Calculated properties

When Sr2ZnSbP in #36 is calculated with HSE06 + SOC, the intrinsic thermopower at 300 K is 468 μV/K, the intrinsic thermopower at 600 K is 227 μV/K and the intrinsic thermopower at 900 K is 149 μV/K.
When LaIrGe3 in I4mm is calculated with HSE06 + SOC, the intrinsic thermopower at 300 K is 1 μV/K, the intrinsic thermopower at 600 K is 2 μV/K and the intrinsic thermopower at 900 K is 2 μV/K.
When Sb2Se3 in #12 is calculated with HSE06 + SOC, the intrinsic Seebeck coefficient along the direction of highest electrical conductivity at 600 K is -383 μV/K, the intrinsic Seebeck coefficient along the direction of highest electrical conductivity at 900 K is -383 μV/K, the Seebeck coeff. (intrinsic, 2nd most conductive direction, 600 K) is -373 μV/K, the Seebeck coeff. (intrinsic, 2nd most conductive direction, 900 K) is -238 μV/K, the S (undoped, third-best conducting axis, 600 K) is 56 μV/K and the S (undoped, third-best conducting axis, 900 K) is 69 μV/K.
We ran HSE06 + SOC on Sr2SnBiP in P21/m and found that its intrinsic Seebeck coefficient along the direction of highest electrical conductivity at 300 K is -399 μV/K, its intrinsic Seebeck coefficient along the direction of highest electrical conductivity at 600 K is -293 μV/K, its intrinsic Seebeck coefficient along the direction of highest electrical conductivity at 900 K is -236 μV/K, its Seebeck coeff. (intrinsic, 2nd most conductive direction, 300 K) is -498 μV/K, its Seebeck coeff. (intrinsic, 2nd most conductive direction, 600 K) is -294 μV/K and its Seebeck coeff. (intrinsic, 2nd most conductive direction, 900 K) is -218 μV/K.
We ran HSE06 + SOC on the silver sulfide Ag2S3 in #43 and found that its intrinsic thermopower at 900 K is 225 μV/K.
When RhSb2 in P21/c is calculated with HSE06 + SOC, the S (undoped, third-best conducting axis, 300 K) is 240 μV/K, the S (undoped, third-best conducting axis, 600 K) is 152 μV/K and the S (undoped, third-best conducting axis, 900 K) is 123 μV/K.
When the titanium nickel germanide TiNiGe in #62 is calculated with r2SCAN + SOC (remark: The undoped crystal's own electrons and holes change the coefficient by 10 μV/K or more up to 10²¹ per cm³ at 300 K, up to 10²¹ at 600 K and up to 10²¹ at 900 K, and the second set's often at heavier doping and lower temperature too. Those values, of which some even have their sign reversed, hang on the overlap, and on giving electrons and holes the same relaxation time. HSE06 gives these bands no gap), the intrinsic c-axis thermopower at 300 K is -58 μV/K, the intrinsic c-axis thermopower at 600 K is -70 μV/K and the intrinsic c-axis thermopower at 900 K is -73 μV/K.
When the molybdenum phosphide MoP4 in #15 is calculated with r2SCAN + SOC (remark: The undoped crystal's own electrons and holes change the coefficient by 10 μV/K or more up to 10²⁰ per cm³ at 300 K, up to 10²⁰ at 600 K and up to 10²⁰ at 900 K, and the second set's often at heavier doping and lower temperature too. Those values, of which some even have their sign reversed, hang on the overlap, and on giving electrons and holes the same relaxation time. r2SCAN can close a real gap. HSE06 gives these bands a gap of 0.03 eV), the intrinsic Seebeck coefficient along the direction of highest electrical conductivity at 300 K is 18 μV/K, the intrinsic Seebeck coefficient along the direction of highest electrical conductivity at 600 K is 52 μV/K, the intrinsic Seebeck coefficient along the direction of highest electrical conductivity at 900 K is 76 μV/K, the Seebeck coeff. (intrinsic, 2nd most conductive direction, 300 K) is -24 μV/K, the Seebeck coeff. (intrinsic, 2nd most conductive direction, 600 K) is -51 μV/K and the Seebeck coeff. (intrinsic, 2nd most conductive direction, 900 K) is -62 μV/K.
We ran HSE06 + SOC on the silver platinum sulfide AgPt2S4 in #10 and found that its intrinsic thermopower at 600 K is -407 μV/K and its intrinsic thermopower at 900 K is -343 μV/K.
When Ba2ZrTaS6 in P21/c is calculated with HSE06 + SOC, the S (undoped, third-best conducting axis, 300 K) is -9 μV/K, the S (undoped, third-best conducting axis, 600 K) is -19 μV/K and the S (undoped, third-best conducting axis, 900 K) is -28 μV/K.
We ran HSE06 + SOC on intermetallic CaMg2Bi2 in #164 and found that its intrinsic thermopower at 300 K is 16 μV/K, its intrinsic thermopower at 600 K is -75 μV/K and its intrinsic thermopower at 900 K is -80 μV/K.
We ran r2SCAN + SOC on the cobalt tantalum telluride CoTaTe2 in #156 (remark: The undoped crystal's own electrons and holes change the coefficient by 10 μV/K or more up to 10¹⁹ per cm³ at 600 K and up to 10²⁰ at 900 K, and the second set's often at heavier doping and lower temperature too. Those values hang on the gap, and on giving electrons and holes the same relaxation time. r2SCAN usually makes a gap too narrow. HSE06 gives these bands a gap of 0.70 eV) and found that its intrinsic thermopower at 300 K is -108 μV/K, its intrinsic thermopower at 600 K is 2 μV/K and its intrinsic thermopower at 900 K is 21 μV/K.